Q: What does r2SCAN meta-GGA give for an In atom (neighbours O at 2.06, 2.11, 2.11, 2.17 and 2.20 Å; H at 2.06 Å; nearest metal Zn at 3.17 Å; 2.06 Å from the defect) at interstitial H (charge 0; as H on metal; nearest metals Zn at 1.7 Å, In at 2.1 Å, Ga at 2.7 Å, Zn at 2.8 Å and Ga at 3.0 Å) in a-InGaZnO₄ cooled at a rate of 270 × 10¹² K/s (remark: a learned potential made the glass; the structure isn't a minimum in HSE06; this form is never the stable one in HSE06)?
A: The net s spin on the atom (in its PAW sphere) is -0.008 electrons, the net p spin on the atom (in its PAW sphere) is -0.002 electrons and the net d spin on the atom (in its PAW sphere) is 0.019 electrons.

Task: estimate the LAK on r2SCAN geometries result for an O atom (neighbours Ga at 1.85 Å (which has 4 O), Ga at 1.92 Å (3 O), Ga at 1.92 Å (5 O); 3.23 Å from the defect) at an O vacancy (charge +1; the missing O was bonded to 2 Ga; nearest metals Ga at 1.7 Å, Ga at 1.9 Å, Ga at 3.0 Å, Ga at 3.5 Å and Ga at 3.6 Å) in a-Ga₂O₃ (remark: a learned potential made the glass; this form is never the stable one in HSE06).
Answer: net s spin on the atom (in its PAW sphere) 0.008 electrons and net p spin on the atom (in its PAW sphere) 0.062 electrons

Task: estimate the LAK on r2SCAN geometries result for an O atom (neighbours Zn at 1.90 Å (which has 2 O), Zn at 2.08 Å (4 O), Zn at 2.12 Å (4 O), Zn at 2.18 Å (4 O), Zn at 2.23 Å (5 O); 3.05 Å from the defect) at an O vacancy (charge +1; the missing O was bonded to 1 Ga and 3 Zn; nearest metals Zn at 1.7 Å, Zn at 2.0 Å, Zn at 2.6 Å, Ga at 2.7 Å and Ga at 3.4 Å) in amorphous In-Ga-Zn-O (In:Ga:Zn = 1:3:6) (remark: a learned potential made the glass; this form is never the stable one in HSE06).
Answer: net s spin on the atom (in its PAW sphere) 0.005 electrons and net p spin on the atom (in its PAW sphere) 0.056 electrons